DFT results

- orthorhombic Au3PS4 in Pmn2_1, No. 31: r²SCAN (remark: doubtful: it relaxed to a cell whose proportions differ from the given one's by over 8%) mean electron mass 1.26 m_e
- monoclinic Ga4Ba2Te3Se5 in Pm, No. 6: DFT-LDA mean electron mass 0.30 m_e
- rhombohedral Mn2Sr3O8 in R-3m, No. 166: r²SCAN+rVV10 mean electron mass 1.66 m_e
- rhombohedral RhTlF6 in R-3, No. 148: rev-vdW-DF2 mean electron mass 1.04 m_e
- hexagonal LiClF2 in P6_3/mmc, No. 194: mBJ mean electron mass 1.37 m_e
- cubic SnOsNbLi in F-43m, No. 216: mBEEF mean electron mass 0.38 m_e
- cubic GaIrTiSr in F-43m, No. 216: GGA-PBEsol (remark: doubtful) mean electron mass 0.93 m_e
- cubic AlIrRuHf in F-43m, No. 216: HSEsol (remark: doubtful) mean electron mass 0.21 m_e
- monoclinic KNO2 in C2, No. 5: HSE (remark: doubtful) mean electron mass 3.56 m_e
- rhombohedral SrLi2Na2P2 in R-3m, No. 166: GGA-PBEsol mean electron mass 0.39 m_e
- Pt4Se3S5 in Pm: BEEF-vdW (remark: doubtful: it relaxed to a cell whose proportions differ from the given one's by over 8%) mean electron mass 0.38 m_e
- orthorhombic Sn2ZnMgO6 in Imm2, No. 44: r²SCAN mean electron mass 0.31 m_e